Crystal, Space group, System, expt., Method, Vacuum work function [eV]
HfNiPd(001) slab, P4/nmm, spin polarization neglected, -, DFT (r2SCAN), 4.41
In4SnBi4, I4/m, (301) surface, -, r2SCAN+rVV10, 4.11
Li2Pd2Zn(001) slab, I4/mmm, -, -, DFT (r2SCAN), 2.74
ZrPb2(10-10) slab, P6_222, -, -, DFT (r2SCAN), 3.79
RhSn2(332) slab, I4/mcm, -, -, DFT (r2SCAN), 4.30
L12 VRh3(110) slab, -, -, -, DFT (r2SCAN), 4.29
CsCl-type ScRh(211) slab, -, -, -, DFT (r2SCAN), 3.38
Pd2GaGe, P21/m, (010) surface, -, DFT (r2SCAN), 4.51
bcc barium(110) slab, -, -, "Ba (Im-3m): work function 2.48 eV (polycrystal, photoelectric)", r2SCAN+rVV10, 2.46
Mg7Pt23Au4(010) slab, Cmmm, -, -, DFT (r2SCAN), 4.70
diiron arsenide (Fe2As), Amm2, (120) surface plane, -, DFT (r2SCAN), 4.49
BiSc5Te4(010) slab, Immm, -, -, r2SCAN+rVV10, 3.23
NaPaPd6(100) slab, P4/mmm, -, -, DFT (r2SCAN), 3.38
Mn4GeP(110) slab, Pnma, -, -, DFT (r2SCAN), 3.80
Ba2HfTaO6, Fm-3m, (110) surface, -, DFT (r2SCAN), 3.52
Mo3Ga3Si2As(20-1) slab, C2, -, -, r2SCAN+rVV10, 4.52
Hf2W3Re, R-3m, (10-11) surface, -, DFT (r2SCAN), 3.07
CuVO2(OH)2(100) slab, C2/c, -, -, r2SCAN+rVV10, 3.86
Zr6CuAu2, Fmmm, (100) surface, -, DFT-PBEsol, 3.84
G-phase V6Ni16Si7(100) slab, -, -, -, DFT (r2SCAN), 4.91
Ti2GeSeS4, P21/m, (100) surface, -, DFT (r2SCAN), 5.36
Zr3NiPt2(311) slab, Cmcm, spin polarization neglected, -, DFT (r2SCAN), 3.93
α-zirconium monosilicide(211) slab, -, -, -, DFT (r2SCAN), 3.70
Tm2Ni3Si5(101) slab, Ibam, spin polarization neglected, -, DFT (r2SCAN), 4.25